ωB97M-V/SMD//B3LYP-D4 run on Ti-O bond-breaking reaction in aqueous etching of Ti silicate by the F⁻ ion (cluster model Ti(OSiH3)2(OH)-OSiH3), with 3 extra explicit water molecules and 1 M etchant, route where the new group first attaches to the metal (remark: this method missed its lab check; the metal has fewer neighbors than in many solids, so may react far more easily than its film; the metal may hold too few waters; ωB97M-V's barriers on metals are below measured ones; forms with a further bridge, which can be much lower, were left out) finished: maximum Gibbs energy rise from the reactants or any minimum to a later transition state at 25 °C = 41.2 kJ/mol, log10(k_Eyring/s⁻¹) per bond at 25 °C with 1 mol/L etchant = 5.6
r²SCAN+rVV10 run on uncovered (110) face of molybdenum, C atom (bonded to H and 2 C, and to 3 Mo of the surface) of intact adsorbed RuCp2, at a coverage of 0.89/nm² (remark: partly dissociated, with a bond stretched by over 18%) finished: bonded C–H distance = 1.09 Å, length of the shortest carbon–carbon bond = 1.47 Å, longest C-C bond distance = 1.52 Å, d_min(C_ads–Mo_surf) = 2.49 Å, max. C-Mo bond length (adsorbate-substrate) = 2.66 Å, height above the topmost non-hydrogen atom of the adsorbate-free surface = 2.0 Å
r²SCAN+rVV10 run on α-cristobalite SiO2(101) surface with 4.9 single silanol groups per nm², band of the rock of CH2 bonded to C and Si (mixed with the antisymmetric Si-O stretch of O bonded to C and Si; one mode per cell) at the reacting site after the step O-H* + Si(nPr)(OMe)3 → O-Si(nPr)(OMe)2* + MeOH, slab model with a cell area of 1.6 nm² (remark: not checked against measurements; the product may have lower forms; less sure, as it couples to atoms that were held) finished: IR intensity per cell with the field normal to the surface = 2.2 km/mol
r2SCAN meta-GGA run on amorphous In-Ga-Zn oxide (In:Ga:Zn = 2:1:2), O atom (bonded to 4 In at 2.10 to 2.29 Å), defect-free, quenched sample 5 (remark: such values missed their lab check; a learned potential made the glass) finished: ¹⁷O quadrupolar coupling constant C_Q = -2.82 MHz, electric field gradient asymmetry parameter = 0.27